DFT results

crystal  system  method  remark  result
N on O's site near the interface of amorphous Al2O3 on amorphous InGa3Zn2O8  1.1 Å into the amorphous InGa3Zn2O8 from interface 1, at a site bonded to 2 Ga + 1 In  HISS  one site in one model; a metastable level in HSE06; includes a wider rearrangement of the stack; not converged with the cell's size; the same calculation in HSE06 missed its lab check  transition level above valence band of amorphous InGa3Zn2O8 (+1/0) 2.81 eV
W on Ga's site near the interface of amorphous HfO2 on amorphous InGa3Zn2O8  1.5 Å into the amorphous InGa3Zn2O8 from interface 1  TASK  one site in one model; one charge is only metastable; includes a wider rearrangement of the stack  transition level above valence band of amorphous InGa3Zn2O8 (+2/+1) 3.88 eV